HISS gives a 2D sheet of trigonal Ga$_{2}$Mg$_{2}$S$_{5}$ (P-3m1) (1 layer) a conduction band minimum below the vacuum level of 3.4 eV.
LDA gives Mn at the Ru position in cubic Pd$_{7}$Ru (Fm-3m) (1 in 4) (remark: doubtful: it includes the strain energy of another functional's geometry) a substitution energy E$_{sub}$ of 0.3 eV.
HSE06 gives the neutral Si vacancy in tetragonal Pd$_{5}$YSi (P4/mmm) (28-atom cell) a density of electronic states g(E) within roughly 0.4 eV on either side of the Fermi level of 0.242 states/eV per atom.
HSE06 gives K substituting for Rb in Cs3RbBr4 (I4/mmm) (1 in 5) a substitution energy E$_{sub}$ of 0.1 eV.
PBEsol predicts that the (100) facet of tetragonal Co$_{2}$RuTa (I4/mmm) (7.4 Å film) has a surface energy of 3.2 J/m².
HISS predicts that monoclinic Al$_{7}$Mg$_{4}$Ge (C2) (middle pair) (remark: doubtful: it includes the strain energy of another functional's geometry) has an E(pair) − E(isolated defects) of 0.060 eV.
PBEsol predicts that tetragonal SnRaLi$_{2}$Se$_{4}$ (I-42m) has an elastic tensor component C$_{33}$ of 42.31 GPa, an elastic tensor component C$_{44}$ of 15.28 GPa, a ν$_{VRH}$ of 0.293, a polycrystalline longitudinal sound velocity of 3.286 km/s, a transverse sound velocity v$_{t}$ of the polycrystalline aggregate of 1.777 km/s and a Debye temperature (elastic) of 196.1 K.
PBEsol+D3 gives a neutral S vacancy (site 3 of 3) in Zn6S5Se (C2) (36-atom cell) a calculated max. energy gap near E$_{F}$ of 2.018 eV and a calculated energy of the lowest unoccupied state relative to the highest occupied state of 2.018 eV.
rev-vdW-DF2 gives a 2D sheet of monoclinic ordered Hf$_{0.4}$Zr$_{0.2}$Ti$_{0.4}$S$_{2}$ (C2/m) (1 layer) an E$_{form}$ of -1.5 eV atom⁻¹.
PBEsol gives the (100) facet of tetragonal CuAg (P4/nmm) (5.7 Å film) a density of electronic states g(E) within roughly 0.2 eV on either side of the Fermi level of 0.328 states/eV per atom.
HSEsol gives the (110) facet of tetragonal NiPd$_{4}$Fe$_{4}$ (I4/mmm) (11.4 Å film) (remark: doubtful: the cells may be in different spin or electronic states, so their differences needn't come from the stated change) a magnetic moment per atom of 1.7 μ_B/atom.
r2SCAN gives the neutral In vacancy in tetragonal SnInNi$_{6}$ (P4/mmm) (32-atom cell) a density of electronic states g(E) within roughly 0.4 eV on either side of the Fermi level of 0.761 states/eV per atom, a spin polarization near the Fermi level of -48.14 % and a largest local spin magnetic moment μ$_{spin}$ of 0.495 Bohr magnetons.
HSEsol predicts that the (110) facet of orthorhombic antimony oxysulfide (Sb$_{2}$OS$_{2}$) (Cmc2$_{1}$) (11.1 Å film) has a conduction band minimum below the vacuum level of 3.9 eV.
vdW-DF-cx predicts that a slab model of the (101) surface of PtTe (about 14 Å thick, with Se for the outermost Te) has an ionisation energy of 5.2 eV.
LDA predicts that S substituting for Te (site 3 of 4) in Zn2SeTe (P3m1) (1 in 12) (remark: doubtful: it includes the strain energy of another functional's geometry) has a substitution energy E$_{sub}$ of -1.0 eV.
TM predicts that monoclinic Sr$_{4}$PSbICl (P2/m) (remark: doubtful: the cell and its end members may not have kept one structure) has a formation energy referenced to the P2/m phases of Sr$_{4}$PSbI$_{2}$ and Sr$_{4}$PSbCl$_{2}$ of 36.47 meV/atom.
SevenNet-0 (machine-learned potential) gives orthorhombic Al$_{2}$Sr$_{2}$O$_{5}$ (Ima2) a V/N of 13 A^3/atom.
vdW-DF3-opt2 predicts that orthorhombic InAl$_{2}$Cu$_{9}$ (Immm) (remark: doubtful: it includes the strain energy of another functional's geometry) has a formation energy referenced to the Fm-3m phases of Cu$_{3}$Al and Cu$_{3}$In of 1.666 meV/atom.
r2SCAN gives Hf at the Ga position in 2H-gallium arsenide (6.25% Hf) (remark: doubtful: the moment doesn't fit the electron count, so bands are partly filled on this k-mesh) a net magnetic moment of the simulation cell (spin only) of 0.854 Bohr magnetons and a largest local spin magnetic moment μ$_{spin}$ of 0.283 Bohr magnetons.
HSE06 predicts that the (10-10) facet of trigonal PtCo$_{2}$Fe$_{3}$ (P-3m1) (3.5 Å film) has a density of electronic states g(E) within roughly 0.2 eV on either side of the Fermi level of 0.273 states/eV per atom and a spin polarization near the Fermi level of 7.47 %.
r2SCAN predicts that Zn substituting for Al (site 3 of 3) in Sr2Au3AgAl4 (C222) (1 in 12) has a density of electronic states g(E) within roughly 0.4 eV on either side of the Fermi level of 0.455 states/eV per atom.
SevenNet-0+D3(BJ) (machine-learned potential) gives rhombohedral strontium dithionate (SrS$_{2}$O$_{6}$) (R3) an E$_{form}$ of -1.8 eV atom⁻¹.
r2SCAN predicts that the (110) facet of tetragonal Ag$_{2}$Pt$_{3}$ (I4/mmm) (3.9 Å film) has an electron work function of 5.2 eV.
PBEsol gives Ge at the Sb position in cubic U$_{3}$Sb$_{4}$ (I-43d) (12.5% Ge) an a of 8.873 angstrom, a mean dopant–neighbour distance over the 9 closest atoms of 3.107 angstrom and an atomic volume change ΔΩ/Ω$_{0}$ of -2.684 %.
HSE12+SOC gives a (010) film of Mg3Ga2Al (about 7 Å thick ({001} on the underlying tetragonal axes)) a calculated bandgap energy of 0.0 eV.
mBEEF gives monoclinic ordered Mg$_{0.5}$Hg$_{0.5}$Se$_{0.75}$S$_{0.25}$ (Pm) a V/N of 27 A^3/atom.
SOGGA gives TaPtGe (P21/m) a V/N of 16 A^3/atom.
PBEsol predicts that S at the I position (4-fold site) in trigonal barium iodide (BaI$_{2}$) (P31m) (1 in 18) has a calculated max. energy gap near E$_{F}$ of 2.018 eV and a calculated energy of the lowest unoccupied state relative to the highest occupied state of 0.508 eV.
HSE06 predicts that SrCaPt6Ga4 (P6/mmm) has an elastic tensor component C$_{44}$ of 63.80 GPa, a highest phonon frequency at q = 0 for the cell used in the calculation of 269.1 cm⁻¹, a formation energy referenced to the P6/mmm phases of SrPt$_{3}$Ga$_{2}$ and CaPt$_{3}$Ga$_{2}$ of 0.413 meV/atom, a ν$_{VRH}$ of 0.278, a polycrystalline longitudinal sound velocity of 4.474 km/s and a transverse sound velocity v$_{t}$ of the polycrystalline aggregate of 2.482 km/s.
r2SCAN predicts that a neutral Ga-on-Sb antisite defect (site 2 of 2) in orthorhombic Al$_{3}$Ga$_{3}$As$_{4}$Sb$_{2}$ (Pmm2) (24-atom cell) (remark: doubtful) has a net magnetic moment of the simulation cell (spin only) of 0.469 Bohr magnetons and a largest local spin magnetic moment μ$_{spin}$ of 0.077 Bohr magnetons.
HSE06 gives Si at the P position in hexagonal bismuth phosphate (P3$_{1}$21) (1 in 6) a calculated max. energy gap near E$_{F}$ of 5.048 eV, a calculated energy of the lowest unoccupied state relative to the highest occupied state of 0.000 eV, a net magnetic moment of the simulation cell (spin only) of 1 Bohr magnetons and a largest local spin magnetic moment μ$_{spin}$ of 0.154 Bohr magnetons. In experiments on undoped BiPO4 (phase not stated), the band gap is 3.85 eV.
TM predicts that the (10-10) facet of AlHf$_{2}$C MAX phase (P6$_{3}$/mmc) (14.0 Å film) has a density of electronic states g(E) within roughly 0.2 eV on either side of the Fermi level of 0.456 states/eV per atom.